Calculated properties

amorphous ternary oxide containing indium and zinc in a mole ratio of 1 to 3, O atom (bonded to 2 In and 2 Zn; 2.61 Å from the defect) at an O vacancy holding one H (charge -1; as H on metal; the missing O was bonded to 2 In and 1 Zn; nearest metals Zn at 1.9 Å, In at 2.1 Å, In at 2.2 Å, Zn at 2.6 Å and Zn at 2.9 Å)
functional: r2SCAN meta-GGA
remark: such values missed their lab check; a learned potential made the glass; it may ionize in a larger cell; metals trap two of the electrons, and in HSE06 such forms are almost never as stable as charge +1
quadrupole coupling C_Q of ¹⁷O: -1.77 MHz
field-gradient asymmetry η: 0.85

amorphous Ga-Zn oxide (Ga:Zn = 1:1), O atom (bonded to 2 Ga and 1 Zn at 1.83 to 1.97 Å), defect-free, quenched sample 6
functional: HSE06 on r2SCAN geometries
remark: such values missed their lab check; a learned potential made the glass
quadrupole coupling C_Q of ¹⁷O: 5.17 MHz

amorphous ternary oxide containing indium and zinc in a mole ratio of 5 to 1, O atom (bonded to 4 In at 2.13 to 2.23 Å) (the lower in coupling of 2 such), pristine, quenched model 3
functional: HSE06 on r2SCAN geometries
remark: such values missed their lab check; a learned potential made the glass; the sign means little, as η is near 1
quadrupole coupling C_Q of ¹⁷O: -1.92 MHz

amorphous ternary oxide containing gallium and zinc in a mole ratio of 5 to 1, O atom (bonded to 2 Ga and 1 Zn at 1.78 to 2.01 Å), pristine, quenched model 4
functional: HSE06 on r2SCAN geometries
remark: such values missed their lab check; a learned potential made the glass
quadrupole coupling C_Q of ¹⁷O: 4.51 MHz

amorphous ternary oxide containing indium and zinc in a mole ratio of 1 to 2, O atom (bonded to 1 In and 3 Zn; 3.40 Å from the defect) at interstitial H (charge +1; as a hydroxyl; nearest metals Zn at 2.4 Å, Zn at 2.4 Å, Zn at 2.5 Å, Zn at 2.6 Å and In at 2.8 Å)
functional: HSE06 on r2SCAN geometries
remark: such values missed their lab check; a learned potential made the glass
quadrupole coupling C_Q of ¹⁷O: 1.51 MHz

amorphous ternary oxide containing gallium and zinc in a mole ratio of 1 to 5, O atom (neighbours Ga at 1.79 Å (which has 4 O), Zn at 1.91 Å (4 O), Zn at 1.93 Å (4 O); 2.53 Å from the defect) at interstitial H (charge -1; as H on metal; nearest metals Zn at 1.6 Å, Zn at 1.7 Å, Zn at 2.5 Å, Zn at 3.0 Å and Ga at 3.0 Å)
functional: r2SCAN meta-GGA
remark: such values missed their lab check; a learned potential made the glass; usually not the lowest form at this charge; includes a lasting rearrangement of the glass
quadrupole coupling C_Q of ¹⁷O: 4.66 MHz
field-gradient asymmetry η: 0.27

amorphous In-Ga oxide (In:Ga = 1:1), O atom (bonded to 2 In and 1 Ga at 1.86 to 2.19 Å), defect-free, quenched sample 5
functional: HSE06 on r2SCAN geometries
remark: such values missed their lab check; a learned potential made the glass; the sign means little, as η is near 1
quadrupole coupling C_Q of ¹⁷O: -4.32 MHz

a-InGaZnO (In:Ga:Zn = 2:3:1), O atom (bonded to 1 In and 2 Ga; 3.45 Å from the defect) at an O vacancy (charge +2; the missing O was bonded to 1 In and 2 Ga; nearest metals Ga at 2.0 Å, In at 2.0 Å, Ga at 3.0 Å, Ga at 3.1 Å and Ga at 3.5 Å)
functional: HSE06 on r2SCAN geometries
remark: such values missed their lab check; a learned potential made the glass
quadrupole coupling C_Q of ¹⁷O: 5.65 MHz

Ga₂O₃ (amorphous), O atom (bonded to 3 Ga; 3.50 Å from the defect) at interstitial H (charge -1; as a hydroxyl; nearest metals Ga at 2.4 Å, Ga at 2.5 Å, Ga at 2.7 Å, Ga at 2.9 Å and Ga at 3.2 Å)
functional: HSE06 on r2SCAN geometries
remark: such values missed their lab check; a learned potential made the glass; metals trap two of the electrons; includes a lasting rearrangement of the glass
quadrupole coupling C_Q of ¹⁷O: 5.98 MHz

amorphous ternary oxide containing indium and gallium in a mole ratio of 1 to 5, O atom (bonded to 3 Ga; to 2 Ga without the defect; 3.94 Å from the defect) at interstitial H (charge +1; as a hydroxyl; nearest metals Ga at 2.3 Å, Ga at 2.5 Å, Ga at 2.6 Å, Ga at 3.0 Å and Ga at 3.2 Å)
functional: HSE06 on r2SCAN geometries
remark: such values missed their lab check; a learned potential made the glass
quadrupole coupling C_Q of ¹⁷O: 5.74 MHz

amorphous In-Ga-Zn oxide (In:Ga:Zn = 10:1:1), O atom (bonded to 4 In at 2.12 to 2.48 Å), defect-free, quenched sample 6
functional: r2SCAN meta-GGA
remark: such values missed their lab check; a learned potential made the glass
quadrupole coupling C_Q of ¹⁷O: 2.73 MHz
field-gradient asymmetry η: 0.24

amorphous In-Zn oxide (In:Zn = 1:1), O atom (bonded to 3 In and 1 Zn; 3.89 Å from the defect) at an O vacancy holding one H (charge +1; as H on metal; the missing O was bonded to 1 In and 3 Zn; nearest metals Zn at 2.0 Å, In at 2.2 Å, Zn at 2.3 Å, In at 3.0 Å and Zn at 3.1 Å)
functional: r2SCAN meta-GGA
remark: such values missed their lab check; a learned potential made the glass; includes a lasting rearrangement of the glass
quadrupole coupling C_Q of ¹⁷O: -2.91 MHz
field-gradient asymmetry η: 0.70

low-density amorphous structure of InGaZnO₄ at 5.53 grams per cubic centimetre, O atom (bonded to 2 In and 1 Ga; 3.79 Å from the defect) at an O vacancy with one H 2.5 Å away (charge -1; as H on metal; the missing O was bonded to 4 In; the metals nearest to the vacant site are In at 1.9 Å, In at 2.0 Å, In at 2.5 Å, In at 2.7 Å and Ga at 3.6 Å)
functional: r2SCAN meta-GGA
remark: such values missed their lab check; a learned potential made the glass; metals trap two of the electrons, and in HSE06 such forms are almost never as stable as charge +1; includes a lasting rearrangement of the glass
quadrupole coupling C_Q of ¹⁷O: 6.74 MHz
field-gradient asymmetry η: 0.28

amorphous ternary oxide containing indium and zinc in a mole ratio of 1 to 5, O atom (bonded to 2 In and 1 Zn; 3.92 Å from the defect) at interstitial H (charge -1; as a hydroxyl; nearest metals Zn at 2.4 Å, Zn at 2.5 Å, Zn at 2.7 Å, Zn at 2.8 Å and Zn at 2.8 Å)
functional: r2SCAN meta-GGA
remark: such values missed their lab check; a learned potential made the glass; it may ionize in a larger cell; metals trap two of the electrons, and in HSE06 such forms are almost never as stable as charge +1
quadrupole coupling C_Q of ¹⁷O: 5.27 MHz
field-gradient asymmetry η: 0.35

a-InGaZnO (In:Ga:Zn = 2:1:3), O atom (bonded to 2 In, 1 Ga and 1 Zn; to 3 In and 1 Zn without the defect; 2.48 Å from the defect) at interstitial H (charge -1; as a hydroxyl; nearest metals Zn at 2.5 Å, In at 2.7 Å, Zn at 2.7 Å, Zn at 2.8 Å and In at 3.1 Å)
functional: LAK on r2SCAN geometries
remark: such values missed their lab check; a learned potential made the glass; metals trap two of the electrons, and in HSE06 such forms are almost never as stable as charge +1; includes a lasting rearrangement of the glass
quadrupole coupling C_Q of ¹⁷O: -1.60 MHz

a-InGaZnO (In:Ga:Zn = 4:1:1), O atom (bonded to 3 In at 2.05 to 2.22 Å), pristine, quenched model 7
functional: r2SCAN meta-GGA
remark: such values missed their lab check; a learned potential made the glass
quadrupole coupling C_Q of ¹⁷O: 5.68 MHz
field-gradient asymmetry η: 0.60